First-principles data

Crystal & Case & Functional & Remark & Result \\
\hline
AlAs (F-43m) with Se on 6.25% of the As sites (1.4×10²¹ cm⁻³) & periodic array of neutral dopants, at the undoped r2SCAN lattice, no spin-orbit coupling & r2SCAN & not checked against measurements & Fermi level position with respect to the conduction band edge (E$_F$ − E$_c$) 0.477 eV \\
elementary step Ru(dmbd)(CO)$_3$* → Ru(CH$_3$C(CH)C(CH$_2$)CH$_3$)(CO)$_3$* + H* on CO-precovered Ru(0001) (3.8 CO/nm²) & 1.59 nm² cell, dmbd: 2,3-dimethylbutadiene & harmonic transition-state theory on r2SCAN+rVV10//rev-vdW-DF2 & the same calculation in rev-vdW-DF2 missed its lab check on clean surfaces' barriers; a ligand is bound by another atom than usual; an adsorbed state may be short-lived; may be too fast, as any rise to the separated fragments isn't counted & log10 k$_f$(200 °C) in s⁻¹ 10.6; log10 k$_f$(300 °C) in s⁻¹ 11.1; log10 k$_f$(400 °C) in s⁻¹ 11.4 \\